Simulation summary

the study of a defect (r²SCAN, against HSE06's band edges) predicts that Mg in an interstitial position (Mg<sub>i</sub>) in lutetium aluminum oxide Lu<sub>3</sub>AlO<sub>6</sub> (R-3, No. 148) has a defect's formation energy in mid-gap, under the growth that favours it of 0.49 eV and an interstitial's formation energy in mid-gap, from its element of 0.07 eV.